Calculated properties

Q: What does r2SCAN50 give for alpha-SrSiO3 ((100) plane strained biaxially by +1.6%)?
A: The calculated band gap is 9.54 eV.

Q: What does HISS give for Ba3Sr5Sn16 (space group Pm) (remark: doubtful: so small a gap may close between the k-points)?
A: The calculated band gap is 0.09 eV.